tetragonal Cd2Mg2Sr (I4/mmm), wavelength: 300, thickness: 10 by DFT-PBEsol -> minimum plasma energy over polarizations 6.16 eV, optical reflectivity at a wavelength of 300 nm 60 %, localized surface plasmon resonance quality factor −ε1/ε2 at 300 nm 1.16, CIELAB lightness 85, CIELAB red–green component 5, b* component in CIE L*a*b* color space 2